Within r²SCAN+rVV10, the reaction Ru(EtCp)2 → C14H17Ru* + H* (by C-H scission; Ru(EtCp)2 = bis(ethylcyclopentadienyl)ruthenium) at a full inhibitor layer of (diethylamino)trimethylsilane (bound by SiMe3(NEt2) → SiC7H18N* + ½ H2; 1.9 per nm²) on bare (0001) face of ruthenium (1.57 nm² cell) (remark: the inhibitors move aside, over an unknown barrier) is found to have a reacting C-H distance at the transition state of 1.59 Å, a reacting H-Ru distance at the transition state of 1.67 Å and a reacting C-Ru distance at the transition state of 2.33 Å.